r2SCAN meta-GGA gives intermetallic Mg₃Zn₂Ga₃ (#47) a mass density of 4.92 g/cm³, a ΔE vs. competing phases of 100 meV atom⁻¹, an atomisation energy per atom of 2.14 eV atom⁻¹ and a density of states at the Fermi level of 0.33 per eV per atom.
r2SCAN meta-GGA gives Cu₂CdZn₃Ga₂S₈ (#1) a mass density of 4.37 g/cm³, a ΔE vs. competing phases of 15 meV atom⁻¹ and an atomisation energy per atom of 3.47 eV atom⁻¹.
optB86b-vdW gives Pb₃As₂ (lead arsenide) (#166) a mass density of 8.82 g/cm³, a ΔE vs. competing phases of -15 meV atom⁻¹ and a density of states at the Fermi level of 0.20 per eV per atom.
r2SCAN meta-GGA gives pseudowollastonite-type BaGeO₃ a mass density of 4.68 g/cm³, a ΔE vs. competing phases of -32 meV atom⁻¹ and an atomisation energy per atom of 5.39 eV atom⁻¹. Experimentally, BaGeO3 (hexagonal) has a density of 4.73 g/cm³.